First-principles data

Formula	Space group	Case	Method	Remark	Result	experiment
Zn2In2GaGe	P1	-	PBEsol	-	density of states N(E) averaged over approximately E<sub>F</sub> ± 0.4 eV 0.356 states/eV per atom	-
triclinic C<sub>19</sub>Cr<sub>2</sub>Fe<sub>3</sub>O<sub>19</sub>Sb<sub>2</sub>	No. 2	-3% uniaxial deformation along [010], cell otherwise fixed	r²SCAN+rVV10	-	computed E<sub>g</sub> (direct) 1.876 eV	-
orthorhombic Ir<sub>2</sub>FeCr	No. 47	biaxially strained by +1% in the (001) plane	r²SCAN	-	total magnetic moment per atom 1.47 μ_B/atom	-
monoclinic AuSbO<sub>2</sub>	No. 12	-	SevenNet-l3i5 (machine-learned potential)	-	E<sub>form</sub> -0.72 eV atom⁻¹	-
rhombohedral NiB<sub>2</sub>SiO<sub>6</sub>	No. 148	-	r²SCAN	-	E<sub>form</sub> -2.41 eV atom⁻¹	-
orthorhombic Ti<sub>2</sub>HfP<sub>4</sub>	No. 71	-	PBEsol	without LO-TO splitting	highest optical phonon frequency at Γ 408 1/cm	-
hexagonal CuLaSe<sub>2</sub>	No. 194	-	PBEsol	-	50th-percentile optical transition energy 4.810 eV	-
orthorhombic-I ZrO<sub>2</sub>	-	biaxially strained by +0.8% in the (001) plane	HSE06	-	computed electronic band gap 5.32 eV	unstrained ZrO2 (phase not stated): band gap 5.7 eV (approximate)